Q: What does r²SCAN+rVV10 give for HfGe2O6 (space group C2/c)?
A: The volume is 13.9 Å³/atom.